Simulation summary

r²SCAN run on Ga1 Nb1 O5 Sr1 in C2/c, monoclinic finished: formation energy per atom = -2.9 eV per atom
DD-RSH-CAM run on rock-salt ZnO in Fm-3m, Cd substituting for Zn, 1 in 16 finished: computed width of the largest electronic gap close to E_F = 3.645 eV, computed highest occupied to lowest unoccupied eigenvalue gap = 3.645 eV [expt.: undoped ZnO (P63mc): band gap = 3.3 eV (298 K)]
BLYP run on Co1 Mo2 Rh1 in P4/mmm, tetragonal, W dopant on a Mo site (W_Mo), 1 out of 16 (remark: doubtful: it includes the strain energy of another functional's geometry) finished: energy of substitution = 0.0 eV
PBEsol run on In2 Ir1, (110)-oriented film, t ≈ 9 Å, outermost In atoms replaced with Mg finished: work function φ = 3.9 eV
r²SCAN run on Cu2 Mg1 S2 Se2 Si1 in C2, monoclinic, As dopant on a S site (As_S), 1 out of 8 finished: lattice parameter a = 11.95 Å, lattice parameter b = 5.535 Å, cell parameter along the c axis = 5.542 Å, average distance from the dopant site to its 4 nearest neighbors = 2.378 Å, change in cell volume per atom = 1.109 %
r²SCAN run on Au1 Si1 Y1 in P31m, trigonal, Ag dopant on an Au site (Ag_Au), 1 out of 9 finished: near-Fermi-level density of states (DOS, window half-width ≈ 0.4 eV) = 0.179 states/eV per atom
PBEsol run on HfN (hafnium(III) nitride) in P63/mmc, hexagonal finished: near-Fermi-level density of states (DOS, window half-width ≈ 0.2 eV) = 0.256 states/eV per atom
PBEsol run on triclinic bismuth orthotantalate, Ni dopant on a Ta site (Ni_Ta) (site 1 of 2), 1 out of 4 finished: total spin moment m_s of the cell = 0.945 μ_B, maximum spin magnetic moment on a single atom = 0.194 μ_B
TASK run on Cs1 Po1(11-20) in P63/mmc, hexagonal, 9.3 Å slab (remark: doubtful) finished: work function φ = 2.9 eV
MACE-MPA-0 (machine-learned potential) run on Al1 Ge1 Ni1(1 1 0) in F-43m, cubic, 7.9 Å slab finished: surface energy γ = 1.2 J/m^2
r²SCAN run on B1 Ni2 Pt1 in Cmcm, orthorhombic, neutral Pt-on-B antisite defect (Pt_B), 24-atom supercell, referenced to the pure elements finished: E_f = 3.8 eV
PBEsol+DMFT run on Co1 Ga1 Ge1(1 0 0) in P4/nmm, tetragonal, 11.8 Å slab finished: maximum long-time d-shell magnetic moment in the paramagnetic phase = 0.253 μ_B, maximum equal-time d-shell moment = 1.395 μ_B, mass enhancement factor = 1.358
HSE06 run on Y2GaGe2 in C2/m finished: computed energy band gap = 0.0 eV
r²SCAN run on V3Mo2Rh in P4/mmm finished: near-Fermi-level density of states (DOS, window half-width ≈ 0.2 eV) = 0.757 states/eV per atom
r2SCAN+D4+SOC run on CuClI in P-1, (100) surface, 8.1 Å film finished: computed energy band gap = 0.0 eV
HSE06+D3(BJ) run on ordered Cd0.875Hg0.125O in Cmmm, orthorhombic (remark: doubtful: it includes the strain energy of another functional's geometry) finished: alloy formation enthalpy from the Pnma parent compounds HgO and CdO = 21.09 meV atom⁻¹
r2SCAN+rVV10 run on Bi1 Si1 Te3 in P-31m, trigonal, isolated sheet, 1L finished: hole effective mass (harmonic mean over directions) = 0.782 mₑ
HSE06 run on Ni3 Rh1 Ru4 in Imm2, orthorhombic finished: near-Fermi-level density of states (DOS, window half-width ≈ 0.4 eV) = 0.817 states/eV per atom
r²SCAN run on SrHfV2O8 in P-3m1, neutral O vacancy (1-fold site), 36-atom cell finished: mean outward relaxation of the nearest neighbours around the defect = 0.225 Å, displacement d_max of the most displaced host atom = 0.362 Å
LDA+SOC run on lacunar spinel V4GeSe8 finished: magnetic moment = 0.1 μ_B/atom
PBEsol run on Au3 Ba2 Ge1 in Pmm2, orthorhombic, Pd dopant on an Au site (Pd_Au) (next to 3 Au), 4.17% Pd-doped finished: near-Fermi-level density of states (DOS, window half-width ≈ 0.4 eV) = 0.515 states/eV per atom
SevenNet-0 (machine-learned potential) run on Fe5 Ta1 Ti4(1 1 0) in P4/mmm, tetragonal, 6.2 Å slab finished: surface energy γ = 2.0 J/m^2
PBEsol run on Ni (nickel) finished: magnetic moment = 0.6 μ_B/atom [expt.: saturation moment per atom = 0.61 μB (fcc)]
HSE03 run on ZrRh2Cu in Fm-3m, neutral Zr vacancy, 32-atom cell finished: near-Fermi-level density of states (DOS, window half-width ≈ 0.4 eV) = 0.533 states/eV per atom